## intermetallic ScNiBi (F-43m, No. 216), temperature: 300
Boltzmann equation in PET-OMat (on a structure that the potential relaxed and DFT didn't) results
isotropic average of the lattice thermal conductivity κl at 300 K from MLP-based BTE calculations: 9.50 W/(m·K)
largest eigenvalue of the κl tensor at 300 K (MLIP + BTE): 9.50 W/(m·K)
MLIP-BTE phonon thermal conductivity at 300 K, minimised over all directions: 9.50 W/(m·K)
ratio of largest to smallest principal lattice thermal conductivity at 300 K from the phonon Boltzmann equation with a machine-learnt potential: 1.00
average isotopically pure lattice thermal conductivity at 300 K (BTE, machine-learning potential): 9.60 W/(m·K)
average phonon linewidth as a percentage of frequency at 300 K from a BTE calculation with a machine learning potential (MLP): 0.5 %

## niobium rhodium germanide NbRhGe (Pnma, No. 62)
r²SCAN results
square root of the Fermi-surface average of v_F²: 2.82 10⁵ m/s

## LiAlF4 (lithium tetrafluoroaluminate) (C2/m, No. 12)
HSE06 results
calculated lowest direct bandgap: 9.29 eV

## Na2Se4SiZn (I-42m, No. 121)
r²SCAN results
crystal density: 4.16 g/cm³
E_coh: 3.24 eV per atom